Computed values

Calculations on tetragonal Sn2CoCr3 (#99) with LDA (remark: doubtful) yield a volume per atom of 14 A^3/atom.